Calculated properties

[PBE] Hf2Ir2Sn (P3m1): E_form = -0.81 eV per atom
[r2SCANh] Li2Ni3O6 (C2/m): E_form = -1.42 eV per atom
[r2SCAN+D4] WAsOF7 (P1): E_form = -2.58 eV per atom
[PBE] Ba2NdBiO6 (Fm-3m): E_form = -2.31 eV per atom
[HSEsol] CsMgAuSe2 (Cmme): E_form = -1.09 eV per atom
[r2SCAN+rVV10] Cs3Au2Br (P4/mmm): E_form = -0.89 eV per atom
[r2SCAN] BaRh4P4 (Cmmm): E_form = -0.94 eV per atom
[r2SCAN] NaLiAu2Si2 (Imm2): E_form = -0.34 eV per atom